DFT results

crystal	symmetry	method	result
Sr2TiRuO6	#87	r2SCAN	lattice constant a 5.538 angstrom; c-axis length 7.859 angstrom; theoretical density 5.789 g/cm³; avg. NN distance rNN 2.099 angstrom
GaAlN2	#8	PBEsol	lattice constant a 11.55 angstrom; lattice parameter b 3.147 angstrom; c-axis length 7.456 angstrom; theoretical density 4.745 g/cm³; avg. NN distance rNN 1.908 angstrom; interaxial angle β in the conventional cell 104.9 degrees